At the HSEsol level, Si1 Ti1 (100) (space group Cmmm) (slab thickness = 9.0 Å) (remark: doubtful: it includes the strain energy of another functional's geometry) shows a surface energy of 1.9 J/m².